DFT results

| Formula | System | Functional | Remark | Formation energy of substitutional In at the Ti site relative to InH₃(g) − 3/2 H₂(g) and Ti(s) [eV] | Energy of segregation from the corresponding site 5.1 Å deep to this site (negative if favorable) [eV] |
|---|---|---|---|---|---|
| one In atom filling a single Ti vacancy 0.4 Å beneath the Si/Ti-terminated (210) facet of TiSi | axis convention b < c < a | BEEF-vdW on rescaled rev-vdW-DF2 geometries | the same calculation in rev-vdW-DF2 missed its lab check on pure metals | -0.34 | -2.48 |